{"compound": "GeSc2SeTe3", "space_group": "#44", "system": "+1.5% [001] uniaxial strain, lateral dimensions fixed", "method": "GGA-PBEsol", "total energy per atom referenced to zero strain [meV/atom]": 1.573, "uniaxial stress (+ tensile, − compressive) [GPa]": 1.290}
{"compound": "SnHfO4", "space_group": "#14", "system": "uniaxially strained by +1% along [001]", "method": "GGA-PBEsol", "total energy per atom referenced to zero strain [meV/atom]": 0.606, "uniaxial stress (+ tensile, − compressive) [GPa]": 1.705}
{"compound": "Al4ZnMgO8", "space_group": "#216", "system": "+0.75% (001) biaxial strain", "method": "SevenNet-l3i5 (machine-learned potential)", "total energy per atom referenced to zero strain [meV/atom]": 0.824, "mean in-plane stress σ_∥ (positive = tensile) [GPa]": 1.789}
{"compound": "GaAlIn2O6", "space_group": "#8", "system": "-4.5% (100) biaxial strain", "method": "GGA-PBEsol", "total energy per atom referenced to zero strain [meV/atom]": 40.47, "mean in-plane stress σ_∥ (positive = tensile) [GPa]": -11.89}
{"compound": "Zn4MgCaAs4", "space_group": "#10", "system": "-3.6% (001) biaxial strain", "method": "PET-OMAD-S (machine-learned potential)", "total energy per atom referenced to zero strain [meV/atom]": 21.10, "mean in-plane stress σ_∥ (positive = tensile) [GPa]": -4.976}
{"compound": "Ga2TeSe", "system": "2D slab, uniaxial Δa/a_0 = -1%, with a the shortest lattice vector", "method": "GGA-PBE", "total energy per atom referenced to zero strain [meV/atom]": 0.638, "uniaxial membrane stress (negative in compression) [N/m]": -0.591}
{"compound": "Pt2Mo-type VNi2", "space_group": "Immm", "system": "+2% uniaxial strain along [100]", "method": "PET-OMAD-S (machine-learned potential)", "total energy per atom referenced to zero strain [meV/atom]": 2.663, "uniaxial stress (+ tensile, − compressive) [GPa]": 3.565}
{"compound": "GeSi4C5", "space_group": "#119", "system": "uniaxially strained by -1.2% along [110]", "method": "GFN1-xTB (tight binding)", "total energy per atom referenced to zero strain [meV/atom]": 1.224, "uniaxial stress (+ tensile, − compressive) [GPa]": -2.825}
{"compound": "WTiO5", "space_group": "#26", "system": "-2% (001) biaxial strain", "method": "PET-OMAD-S (machine-learned potential)", "total energy per atom referenced to zero strain [meV/atom]": 1.901, "mean in-plane stress σ_∥ (positive = tensile) [GPa]": -0.982}
{"compound": "NiCo4Si10", "space_group": "#71", "system": "applied [100]–[001] shear of +1.8%", "method": "GFN1-xTB (tight binding)", "total energy per atom referenced to zero strain [meV/atom]": 0.322, "shearing stress [GPa]": 0.437}
{"compound": "HfSn2S4Se2", "system": "sheet, -2.4% biaxial strain in its plane", "method": "PET-MAD-S 1.6 (machine-learned potential)", "total energy per atom referenced to zero strain [meV/atom]": 13.12, "average in-plane stress σ_2D (+ tensile, − compressive) [N/m]": -2.286}
{"compound": "strontium magnesium tungstate", "space_group": "#87", "system": "uniaxially strained by +0.8% along [001]", "method": "GGA-PBE", "total energy per atom referenced to zero strain [meV/atom]": 0.438, "uniaxial stress (+ tensile, − compressive) [GPa]": 1.349}